Calculated properties

| compound | symmetry | case | method | mean Fe–neighbor distance (6 nearest neighbors) [Å] |
|---|---|---|---|---|
| FeRuN4 | #18 | m/n superlattice, m = 2, n = 2 | r2SCAN | 1.991 |